Calculated properties

non-crystalline SiO2 with 4.1 surface OH groups per square nanometer, reaction [CH3O3S]* + Hf(NMe2)4 → NMe2* + [CH3O3S]Hf(NMe2)3 (Hf(NMe2)4 = tetrakis(dimethylamido)hafnium) at a full inhibitor layer of methanesulfonic acid (bound by MeSO3H + OH* → CH3SO3* + H2O; 3.4 per nm²), A = 1.45 nm² per cell; r²SCAN+rVV10 (remark: not checked against measurements; an unconfirmed saddle; one patch of a glass that a learned potential made; the slab has a lower form); transition-state energy (relative to the separated reactants): -0.19 eV; activation barrier (from the adsorbed state): 0.71 eV